low-density amorphous InGaZnO4 (4.75 g/cm³), O atom (bonded to 2 Ga and 1 Zn; 2.91 Å from the defect) at an O vacancy holding one H (charge -1; as H on metal; the missing O was bonded to 2 In and 1 Zn; nearest metals In at 2.1 Å, In at 2.1 Å, Zn at 2.2 Å, Zn at 2.7 Å and Zn at 3.6 Å) / LAK on r2SCAN geometries (remark: such values missed their lab check; a learned potential made the glass; metals trap two of the electrons, and in HSE06 such forms are almost never as stable as charge +1) / electric quadrupole coupling constant C_Q of the O-17 nucleus: -3.84 MHz